CuInGeSe4 [I-4]
functional: r2SCAN+rVV10
field gradient Vzz (Se): -27.8 ×10²¹ V/m²
field gradient's asymmetry (Se): 0.88

SrHf4(PO4)6 [R-3]
functional: r2SCAN meta-GGA
field gradient Vzz (Sr): -11.9 ×10²¹ V/m²
field gradient's asymmetry (Sr): 0.00
quadrupole coupling size (Sr): 87.5 MHz
highest NQR line (Sr): 14.6 MHz
field gradient Vzz (P): 0.84 ×10²¹ V/m²
field gradient's asymmetry (P): 0.83